| crystal | system | method | remark | nuclear quadrupole coupling constant C_Q of ¹⁷O [MHz] | asymmetry parameter η of the electric field gradient tensor |
|---|---|---|---|---|---|
| amorphous InGaZnO$_4$ quenched at 270 K/ps | O atom (bonded to 1 Ga and 3 Zn; 3.90 Å from the defect) at an O vacancy holding two H (charge 0; as two H on metals; the missing O was bonded to 2 In and 2 Ga; nearest metals Ga at 1.8 Å, In at 2.1 Å, Ga at 2.4 Å, In at 2.5 Å and In at 3.6 Å) | DFT-r2SCAN | such values missed their lab check; a learned potential made the glass | 2.51 | 0.74 |